DFT results

formula, symmetry, system, theory, remark, result
Sr3ScP3, P2_1/c, Zr_Sc defect, DD-RSH-CAM, -, E(+/0) - E_VBM 1.89 eV; E_CBM - E(+/0) 0.79 eV; E(0/-) - E_VBM 2.64 eV; E_CBM - E(0/-) 0.04 eV
double perovskite LiSm2OsO6, -, "(0 1 1) face, outermost layer a half-occupied layer of Li, subsurface O, from the bulk band edges", r²SCAN, 4f levels left out, E_vac − E_CBM 2.64 eV